We ran r2SCAN+rVV10 on the reaction MoCl5 → MoCl4* + Cl* at a full inhibitor layer of 1,2,4-triazole (bound by triazole → C2H3N3*; 2.7 per nm²) on bare tungsten(110) (simulation cell cross-section 1.48 nm²) (remark: an unconfirmed saddle; the inhibitors move aside, over an unknown barrier) and found that its reacting Mo-Cl distance at the transition state is 3.12 Å, its reacting Mo-W distance at the transition state is 2.94 Å and its reacting Cl-W distance at the transition state is 3.31 Å.
We ran r2SCAN+rVV10 on the reaction MoCl5 → MoCl4* + Cl* at a full inhibitor layer of isopropanol (bound by iPrOH → C3H7O* + ½ H2; 3.9 per nm²) on bare molybdenum(110) (simulation cell cross-section 1.54 nm²) (remark: other bonds change too; the inhibitors move aside, over an unknown barrier) and found that its min of the two reacting Mo-Cl distances at the TS is 3.11 Å, its longer of the two reacting Mo-Cl distances at the TS is 3.61 Å and its d(Mo–Mo) of the reacting atoms at the TS is 2.64 Å.
When the reaction MoCl5 → MoCl4* + Cl* at a full inhibitor layer of hexafluoroacetylacetone (enol) (bound by Hhfac → C5HO2F6* + ½ H2; 2.8 per nm²) on bare TiN(100) (1.78 nm² cell) is calculated with r2SCAN+rVV10 (remark: an unconfirmed saddle), the reacting Mo-Cl distance at the transition state is 2.75 Å and the reacting Cl-Ti distance at the transition state is 3.24 Å.
We ran r2SCAN+rVV10 on the reaction MoCl5 → MoCl4* + Cl* at a full inhibitor layer of aniline (bound by aniline → C6H6N* + ½ H2; 2.0 per nm²), less one molecule per cell, on bare cobalt(0001) (simulation cell cross-section 1.47 nm²) (remark: an unconfirmed saddle) and found that its reacting Mo-Cl distance at the transition state is 3.26 Å and its reacting Cl-Co distance at the transition state is 2.42 Å.
We ran r2SCAN+rVV10 on the reaction MoCl5 → MoCl4* + Cl* at a full inhibitor layer of pyridine (bound by pyridine → pyridine*; 2.5 per nm²), less one molecule per cell, on bare ruthenium(0001) (simulation cell cross-section 1.57 nm²) and found that its reacting Mo-Cl distance at the transition state is 3.07 Å and its reacting Cl-Ru distance at the transition state is 2.44 Å.
When the reaction MoCl5 → MoCl4* + Cl* at a full inhibitor layer of acetylacetone (enol) (bound by Hacac → C5H7O2* + H*; 2.6 per nm²) on bare C54-TiSi2(001) (1.57 nm² cell) is calculated with r2SCAN+rVV10 (remark: an unconfirmed saddle; the inhibitors move aside, over an unknown barrier; the slab has a lower form), the reacting Mo-Cl distance at the transition state is 3.05 Å, the reacting Mo-Si distance at the transition state is 2.53 Å and the reacting Cl-Ti distance at the transition state is 2.39 Å.